Simulation summary

At the BEEF-vdW against the same mixture level, K3Cu3Sb2 (R-3m) (compare: mixture) shows a BEEF-vdW energy relative to the mixture of competing phases of 8 meV per atom.
According to BEEF-vdW against the same mixture relaxed again, SnClF3 (I41/a) (compare: mixture) has a BEEF-vdW energy relative to the mixture of competing phases of 43 meV per atom.